DFT results

Ni4O5 (I4/m) was studied in DFT-r2SCAN, where its modulus of elasticity in shear equals 78 GPa and its elastic modulus (E) equals 200 GPa.
Ni2Co (Cmcm) was studied in DFT-r2SCAN, where its modulus of elasticity in shear equals 89 GPa and its elastic modulus (E) equals 235 GPa.
CuSi2P3 (Cc) was studied in DFT-r2SCAN, where its modulus of elasticity in shear equals 66 GPa and its elastic modulus (E) equals 164 GPa.
Fe2Cu2Y4Sr2O13 (C2/c) was studied in r2SCAN+U, where its modulus of elasticity in shear equals 70 GPa and its elastic modulus (E) equals 180 GPa.
Within DFT-r2SCAN, TaScC2 (R-3m) is found to have a modulus of elasticity in shear of 189 GPa and an elastic modulus (E) of 450 GPa.
SnTl2TeS2 (Pnma) was studied in r2SCAN+rVV10, where its modulus of elasticity in shear equals 9 GPa and its elastic modulus (E) equals 24 GPa.
CoScSi3 (Cmmm) was studied in DFT-r2SCAN, where its modulus of elasticity in shear equals 80 GPa and its elastic modulus (E) equals 200 GPa.
Within r2SCAN+U, Mo2WO6 (P-31m) is found to have a modulus of elasticity in shear of 99 GPa and an elastic modulus (E) of 262 GPa.
Hf4TiSn3O16 (Immm) was studied in DFT-r2SCAN, where its modulus of elasticity in shear equals 105 GPa and its elastic modulus (E) equals 271 GPa.
HgCsSbTe3 (Cc) was studied in DFT-r2SCAN, where its modulus of elasticity in shear equals 9 GPa and its elastic modulus (E) equals 22 GPa.
Be13Zn4S16 (C2) was studied in DFT-r2SCAN, where its modulus of elasticity in shear equals 50 GPa and its elastic modulus (E) equals 125 GPa.
Within DFT-r2SCAN, YLa3O6 (R-3) is found to have a modulus of elasticity in shear of 46 GPa and an elastic modulus (E) of 122 GPa.
Within r2SCAN+rVV10, MoCoTe4 (R3m) is found to have a modulus of elasticity in shear of 24 GPa and an elastic modulus (E) of 61 GPa.
Within DFT-PBEsol, MoScN2 (P63/mmc) is found to have a modulus of elasticity in shear of 121 GPa and an elastic modulus (E) of 319 GPa.
W3Ta2Ge2Si8 (I4/mmm) was studied in r2SCAN+rVV10, where its modulus of elasticity in shear equals 182 GPa and its elastic modulus (E) equals 424 GPa.
Within DFT-r2SCAN, Zn2Pt4TiHf (P4/mmm) is found to have a modulus of elasticity in shear of 77 GPa and an elastic modulus (E) of 205 GPa.
AlGeP (P3m1) was studied in DFT-r2SCAN, where its modulus of elasticity in shear equals 53 GPa and its elastic modulus (E) equals 130 GPa.
Within DFT-r2SCAN, PtCo2Na2Te6 (P-31m) is found to have a modulus of elasticity in shear of 23 GPa and an elastic modulus (E) of 57 GPa.
Within r2SCAN+rVV10, InMg2B2 (R-3m) is found to have a modulus of elasticity in shear of 52 GPa and an elastic modulus (E) of 132 GPa.
Within DFT-PBEsol, Ga4In8Bi4O21 (Cm) is found to have a modulus of elasticity in shear of 45 GPa and an elastic modulus (E) of 121 GPa.
Within r2SCAN+rVV10, CuZr2Hf3ScTe2 (Amm2) is found to have a modulus of elasticity in shear of 67 GPa and an elastic modulus (E) of 169 GPa.
BeGaBO4 (R-3) was studied in DFT-r2SCAN, where its modulus of elasticity in shear equals 84 GPa and its elastic modulus (E) equals 219 GPa.
BaInP (Pnma) was studied in DFT-r2SCAN, where its modulus of elasticity in shear equals 20 GPa and its elastic modulus (E) equals 49 GPa.
Within DFT-r2SCAN, Ni3CoP8 (R-3) is found to have a modulus of elasticity in shear of 87 GPa and an elastic modulus (E) of 220 GPa.
CuGeO3 (Pnma) was studied in r2SCAN+U, where its modulus of elasticity in shear equals 51 GPa and its elastic modulus (E) equals 137 GPa.
VKO3 (C2/c) was studied in r2SCAN+rVV10, where its modulus of elasticity in shear equals 10 GPa and its elastic modulus (E) equals 27 GPa.
Nb2TaYO6 (C2221) was studied in DFT-r2SCAN, where its modulus of elasticity in shear equals 110 GPa and its elastic modulus (E) equals 272 GPa.
Within DFT-r2SCAN, Ti10O13N3 (Cm) is found to have a modulus of elasticity in shear of 102 GPa and an elastic modulus (E) of 260 GPa.
BeIrB3 (Pmn21) was studied in DFT-PBEsol, where its modulus of elasticity in shear equals 203 GPa and its elastic modulus (E) equals 493 GPa.
Al2MgSe4 (I-4) was studied in r2SCAN+rVV10, where its modulus of elasticity in shear equals 21 GPa and its elastic modulus (E) equals 55 GPa.
Fe2BeZnSi2O8 (R3) was studied in r2SCAN+U, where its modulus of elasticity in shear equals 41 GPa and its elastic modulus (E) equals 112 GPa.
Within DFT-PBEsol, Tc8BC (P-6m2) is found to have a modulus of elasticity in shear of 173 GPa and an elastic modulus (E) of 443 GPa.